Calculated properties

Compound, Symmetry, System, Method, Remark, Result
RaSr2OsO6(O2), P2/m, -, r2SCAN, -, field gradient Vzz (Os) 11.2 ×10²¹ V/m²; field gradient's asymmetry (Os) 0.16; quadrupole coupling size (Os) 233 MHz; highest NQR line (Os) 117 MHz
ZrTaCo2, Amm2, -, r2SCAN with spin–orbit coupling, -, magnetic anisotropy constant 0.91 MJ/m³; magnetic anisotropy energy 0.17 meV per magnetic atom
NaW₂O₅(AsO₄), #19, "F incorporated on the O sublattice (FO), lattice site 4a (0.05 0.75 0.9), growth environment most favourable for its incorporation", r2SCAN with HSE06 band edges, further charges may be stable, formation energy with Fermi level in mid gap -0.67 eV
Ba₈Bi₄H₂O, #139, -, r2SCAN with spin–orbit coupling, "The undoped crystal's own electrons and holes change the coefficient by 10 μV/K or more up to 10¹⁸ per cm³ at 600 K and up to 10¹⁹ at 900 K, and the second set's often at heavier doping and lower temperature too. Those values hang on the gap, and on giving electrons and holes the same relaxation time. r2SCAN usually makes a gap too narrow", "undoped Seebeck coefficient (a, 300 K) 1 μV/K; undoped Seebeck coefficient (c, 300 K) -243 μV/K; undoped Seebeck coefficient (c, 600 K) -110 μV/K"
Ba₆P₃Cl₂, #12, -, r2SCAN+rVV10, -, hole mass (along a) 2.9 m_e; hole mass (along b) 3.3 m_e
Mn₂Pd₇Cu₂, #44, -, r2SCAN with spin–orbit coupling, -, "orbital moments (spins along b, Mn) 0.018 μB; orbital moments (spins along a, Mn) 0.020 μB"
Cu₂HgF₈, #124, -, r2SCAN, -, quadrupole coupling size (Hg) 0.866 MHz; highest NQR line (Hg) 0.433 MHz
HgZn₂Te₃, #9, -, r2SCAN+rVV10, -, rms displacement along one axis at 0 K (Hg) 0.045 Å; rms displacement along one axis at 0 K (Zn) 0.051 Å; rms displacement along one axis at 0 K (Te) 0.040 Å
NaCeF₄, #141, -, HSE06, -, theoretical least direct gap 4.61 eV
barium sulphate, #62, "Y incorporated on the Ba sublattice (YBa), in the growth limit that most favours this defect", r2SCAN with HSE06 band edges, -, formation energy with Fermi level in mid gap 1.51 eV
Ba₆AuN₃, #11, recoil-free γ-ray resonance absorption by gold-197, r2SCAN+rVV10, -, quadrupole splitting (Au) 1.69 mm/s; field gradient Vzz (Au) 15.8 ×10²¹ V/m²; field gradient's asymmetry (Au) 0.21
WNiP2, P63/mmc, electrons, r2SCAN with spin–orbit coupling, "The undoped crystal's own electrons and holes change the coefficient by 10 μV/K or more up to 10²¹ per cm³ at 300 K, up to 10²¹ at 600 K and up to 10²¹ at 900 K, and the second set's often at heavier doping and lower temperature too. Those values hang on the overlap, and on giving electrons and holes the same relaxation time. r2SCAN can close a real gap. HSE06 gives these bands no gap", Seebeck coefficient at 600 K (doping 1e+21 per cm³) -6 μV/K
CoNiIr₂, #12, recoil-free γ-ray resonance absorption by iridium-193, r2SCAN, -, quadrupole splitting (Ir) 0.66 mm/s; field gradient Vzz (Ir) 4.22 ×10²¹ V/m²; field gradient's asymmetry (Ir) 0.29
IrGa2, Cmcm, electrons, HSE06 with spin–orbit coupling, -, Seebeck coefficient at 900 K (doping 1e+20 per cm³) 5 μV/K; Seebeck coefficient at 900 K (doping 1e+21 per cm³) 7 μV/K
YMgInS₄, #74, -, r2SCAN, -, hole polaron mass 1.7 m_e
Im-3m Cr(111) on R-3m GeSb2Te4(0001), -, -, r2SCAN+rVV10 with HSE06 band edges, this method failed a lab check: a barrier's change between two metals on one substrate, electron barrier -0.02 eV; hole barrier 0.15 eV
FeCrO₂F₂, #25, -, r2SCAN with spin–orbit coupling, -, magnetic anisotropy constant 0.22 MJ/m³; magnetic anisotropy energy 0.046 meV per magnetic atom
AgAuH₂F₈, #12, -, r2SCAN+rVV10, -, field gradient Vzz (Au) 2.13 ×10²¹ V/m²; field gradient's asymmetry (Au) 0.44; quadrupole coupling size (Au) 28.2 MHz; highest NQR line (Au) 14.6 MHz
post-perovskite CaRhO₃, -, -, PBEsol, -, currents spin polarisation towards the majority -71 %
CrNi₁₄Si, #123, -, r2SCAN with spin–orbit coupling, -, "orbital moments (spins along c, Cr) 0.003 μB; orbital moments (spins along a, Cr) 0.006 μB"
CaIn2PaTe4, P2/m, -, r2SCAN+rVV10, -, cohesive energy 3.97 eV/atom; density 6.09 g/cm³
Sr₂PtIn₂, #12, -, r2SCAN, -, field gradient Vzz (Pt) -15.3 ×10²¹ V/m²; field gradient's asymmetry (Pt) 0.58
Li₄MgPt₂Al, #115, -, r2SCAN, -, field gradient Vzz (Pt) 6.66 ×10²¹ V/m²; field gradient's asymmetry (Pt) 0.73
In₃AlP₄, #215, "Mn incorporated on the In sublattice (MnIn), in the growth limit that most favours this defect", r2SCAN with HSE06 band edges, -, formation energy with Fermi level at valence band top (charge +2) 1.45 eV; formation energy with Fermi level at valence band top (charge +1) 1.15 eV; formation energy with Fermi level at valence band top (charge 0) 1.18 eV